DFT results

| compound | case | functional | remark | coverage-induced shift of the transition-state energy from its clean-surface value, both relative to the gas phase [eV] |
|---|---|---|---|---|
| reaction Mo(C6H6)(CO)3* + O* → Mo(cyclo[CCHCHCHCHCH])(CO)3* + OH* on Mo(110) precovered with 9.1 O per nm² | periodic surface cell of 1.75 square nanometres | r2SCAN+rVV10//rev-vdW-DF2 | the same calculation in rev-vdW-DF2 missed its lab check on clean surfaces' barriers; the barrier may be far too high, as the path may not begin at the reactant's lowest pose; the clean surface's cell may differ in width; it binds differently on the clean surface | 1.79 |